Calculated properties

compound & space group & system & theory & remark & formation enthalpy [eV] \\
\hline
α-MoTe$_{2}$ & - & Te$_\text{Mo}^{0}$, under -2% of biaxial strain in the (0001) plane, 24-atom cell, Te-rich & PET-OMat-S (machine-learned potential) & doubtful: it includes the strain energy of another functional's geometry & 2.85 \\
Ti$_{3}$Ta$_{3}$Al$_{2}$C$_{4}$ & P$\bar{3}$m1, #164 & V$_\text{C}^{0}$ (site 1 of 2), 48-atom cell, from the pure elements & MACE-MPA-0 (machine-learned potential) & - & 2.28 \\
ordered Sn$_{0.1}$Ge$_{0.1}$Si$_{0.8}$ & R3m, #160 & Cu$_\text{i}^{0}$, 30-atom cell, from the pure elements & PET-MAD-S 1.6 (machine-learned potential) & - & 1.64 \\
Ge$_{2}$Y$_{2}$Te$_{5}$ & P$\bar{3}$m1, #164 & V$_\text{Te}^{0}$ (next to 3 Ge and 3 Y), 36-atom cell, from the pure elements & WC & doubtful: it includes the strain energy of another functional's geometry & 2.79 \\